Calculated properties

Calculations on F on O's site next to Si on Hf's site in HfZrO4 (Pc) (polar orthorhombic phase, Hf and Zr in alternate (001) planes, charge -1, on the O site with 2 Hf at 2.13 to 2.25 Å and 2 Zr at 2.13 to 2.26 Å) with r²SCAN yield a Bader charge of Hf (one atom 3.9 Å from the defect's centre) of 2.65 e, a Bader charge of Zr (one atom 4.2 Å from the defect's centre) of 2.66 e, a Bader charge of O (one atom 4.4 Å from the defect's centre) of -1.32 e, a Bader charge of Zr (one atom 5.0 Å from the defect's centre) of 2.65 e and a Bader charge of O (one atom 5.2 Å from the defect's centre) of -1.32 e.
With r2SCAN on r2SCAN+rVV10 geometries, we obtain for a surface Hf atom (bonded to 6 O, and to Cl of the adsorbate; 1.7 Å below the adsorbate-free surface's top heavy atom) beside the adsorbed product of the step O-H* + O-HfCl3* → (O)2HfCl2* + HCl (earlier: HfCl4 binds at O-H and loses Cl as HCl) on OH-terminated m-HfO2(-111) (terminal OH: 2.3 nm⁻², bridging OH: 2.3 nm⁻²) (θ = 0.76 nm⁻²) (remark: the product may have lower forms) a Bader charge of Hf (ground state) of 2.64 e and a Bader charge of Hf (with the core hole, counting its charge) of 2.76 e.
With r2SCAN on r2SCAN+rVV10 geometries, we obtain for a Hf atom (bonded to 4 Cl, and to F of the surface) of intact adsorbed HfCl4 on F–Si(100)(2×1) with one Si–F bond per dimer atom (θ = 0.85 nm⁻²) (remark: at best metastable, as a reacted form is lower; less sure, as electrons probably drifted into a level that the hole pulls down) a Bader charge of Hf (with the core hole, counting its charge) of 2.35 e and an adsorbate's gain of Bader electrons with the core hole (which overstates the charge transfer) of 0.14.
Calculations on a Hf atom (in a molecule with no bond to the surface; bonded to O and 11 C) of intact adsorbed Hf(MeCp)2Me(OMe) on SiO2 (amorphous, Si-CH3 coverage 4.1 nm⁻²) (θ = 0.69 nm⁻²) with r2SCAN on r2SCAN+rVV10 geometries (remark: one small patch, and a learned potential made the glass) yield a Bader charge of Hf (ground state) of 2.21 e, a Bader charge of Hf (with the core hole, counting its charge) of 2.12 e and an adsorbate's gain of Bader electrons with the core hole (which overstates the charge transfer) of 0.04.